Simulation summary

With r2SCAN+rVV10, we obtain for a 3-layer stack of α-In2Se3-type In2S3 (fourfold side down) in AbBcA BcCaB CaAbC stacking (registry given bottom first, anions in caps) (remark: not checked against measurements) a magnitude of the electrostatic potential step across a lone α-In2Se3-type In2S3 layer on this lattice of 1.64 V.